DFT results

[ωB97M-V//r2SCAN+rVV10] amorphous InGaZnO4 with 6.9 OH per nm², reaction O-H* + O-Si(SiCl3)Cl2* → (O)2Si(SiCl3)Cl* + HCl (later ligand exchange; following O-H* + Si2Cl6 → O-Si(SiCl3)Cl2* + HCl; the grafted Si is bonded to one O of the surface; SiCl3 = trichlorosilyl), 1.16 nm² cell (remark: not checked against measurements; may be largely strain; one patch of a glass that a learned potential made): reaction energy to the separated products = 0.25 eV, pre-desorption reaction energy (to adsorbed products) = -0.15 eV, E_des of the gaseous product = 0.40 eV